At the r2SCAN meta-GGA level, half-Heusler ScPtSb [F-43m] shows an energy of the PbFCl-type phase relative to this phase of 350 meV per atom.

At the r2SCAN meta-GGA level, perovskite MnTiO₃ shows a μ₀M (noncollinearity allowed) of 0.00 T and a resultant moment per magnetic site with spin orientations relaxed of 0.00 Bohr magnetons.

According to HSE06 hybrid DFT, cubic V₄SiSe₄S₄ [#216] has a calculated band gap of 1.4 eV.

According to r2SCAN meta-GGA, the (10-11) surface of Y2CoRu3 [R-3m] has a work function φ of 2.9 eV.

At the r2SCAN meta-GGA level, the (100) surface of cubic Rb₂LiSbCl₆ [#225] shows a surface formation energy of 0.2 J/m^2.

According to DD-RSH-CAM with spin-orbit coupling, monoclinic LaCd₃(CN₂)₂F₅ [#8] has an offset of the lowest direct gap above the band gap calculated with DD-RSH-CAM of 0.00 eV.

According to r2SCAN meta-GGA, monoclinic V₃WMo [#12] has an average volume per atom of 14 Å³ per atom.

At the GGA-PBEsol level, the (101̄0) surface of hexagonal Ti₁₀Sn₃Sb₃ [#189] shows a surface formation energy of 1.5 J/m^2.

At the r2SCAN+DMFT at 600 K with a fixed double counting, paramagnetic level, orthorhombic Mn₅Ge [#65] (double counting: fixed, bands: r2scan, kelvin: 600) shows a DMFT gap in the paramagnetic phase of 0.0 eV, a maximum persistent local magnetic moment along one axis in the paramagnetic state (DMFT) of 2.01 Bohr magnetons and a highest DMFT-calculated instantaneous local moment along the quantization axis of 2.62 Bohr magnetons.

According to a calculation of effective masses (r2SCAN on HSE06's structure, without spin-orbit coupling), tetragonal Zn₂GeS₄ [#121] has an average hole effective mass of 1.27 m₀, a m_h* along the lightest direction of 1.09 m₀, a hole effective mass in the heaviest direction of 1.38 m₀, a valence-band DOS effective mass of 2.87 m₀, an energy separation between the highest and second-highest valence bands at the VBM k-point of 0.10 eV and a minimum splitting between the top two valence bands near the VBM of 0.04 eV.

According to r2SCAN+rVV10, the (010) surface of wolframite-type MgWO₄ has a surface formation energy of 0.8 J/m^2.

At the r2SCAN meta-GGA level, orthorhombic PbZrO₄ [#65] shows an average volume per atom of 13 Å³ per atom.